Computed values

Crystal; Symmetry; Method; Result
In3Al2P3As2; Imm2; DFT-r2SCAN; formation energy per atom -0.49 eV per atom
Sc6Ru2LiAg3 intermetallic; I4mm; DFT-r2SCAN; formation energy per atom -0.39 eV per atom
magnesium cadmium palladium silicide MgCdPd3Si; R3m; optB88-vdW; calculated electronic band gap 0.00 eV
Cd4SSeTe2; R3m; DFT-HSE06; mean atomic volume 31.1 Å³ per atom